Simulation summary

## MoSi2 [#139], freestanding 0.59-nm-thick (101)-oriented thin film, 6 atomic planes, both surfaces ending in Si 0.99 Å above the adjacent Mo plane as cut, ordered F overlayer adsorbed on the upper surface at a coverage of 7.4 atoms nm⁻²
PBEsol on rescaled r2SCAN geometries results
remark: not checked against measurements
[E(slab + n F) − E(slab) − (n/2) E(F2)]/n without ZPE: -4.02 eV